DFT results

With r2SCAN meta-GGA, we obtain for a Bi(Sn) center (next to 3 Cu and 3 Ni) in Au1 Cu1 Ni2 Sn4 [P-3m1] (1 in 16) a density of states within about 0.4 eV of the Fermi level of 0.422 states/eV per atom.
Calculations on a slab model of the (110) surface of In1 Mg1 Pt1 (about 11 Å thick, with Pb for the outermost In) with DFT (PBEsol) yield a mean distance to the nearest neighbour of 2.685 Å, a height between the outermost atoms of 9.391 Å and a distance from a replaced site to the nearest atom of the rest of the film of 2.767 Å.
Calculations on a (100) slab of Ag2 As1 Sb1 Sr1 [P4/nmm] (9.2 Å film) with DFT (PBEsol) yield a density of states within about 0.2 eV of the Fermi level of 0.512 states/eV per atom.
Calculations on a Ni(Pt) center in B1 Pt2 [P6₃/mmc] (1 in 16) with HSE06 hybrid DFT yield a density of states within about 0.4 eV of the Fermi level of 0.380 states/eV per atom.